First-principles data

| compound | space group | method | remark | energy of mixing from GaAlO3 and InAlO3 in the Cm structure [meV/atom] |
|---|---|---|---|---|
| InGaAl₂O₆ | #8 | HSE06 | doubtful: it includes the strain energy of another functional's geometry | 58.96 |